Calculated properties

| compound | space group | case | functional | valence band maximum below the vacuum level [eV] |
|---|---|---|---|---|
| Sr4CaS5 | No. 139 | (100) surface plane, 8.4-Å-thick slab | HISS | 5.13 |
| Ba2Y2O5 | C2/m | (010) surface, 8.5 Å film | DFT (LDA) | 3.47 |
| EuHBr | No. 129 | (100) surface plane, 10.1-Å-thick slab | DFT (PBEsol) | 2.42 |
| Si4C3Ge | Pmn21 | (100) surface, 8.0 Å film | r²SCAN+D3(BJ) | 4.96 |
| SrReF6 | No. 225 | (001) surface plane, 13.0-Å-thick slab | DFT (r2SCAN) | 5.74 |
| Pb3S2Se | No. 11 | (010) surface plane, 12.0-Å-thick slab | DFT (PBEsol) | 4.40 |
| Cs2RbGaF6 | No. 225 | (110) surface plane, 9.7-Å-thick slab | r²SCAN+rVV10+SOC | 7.34 |
| Pt2S3Se | C2/m | sheet, 1 layer | rev-vdW-DF2 | 6.26 |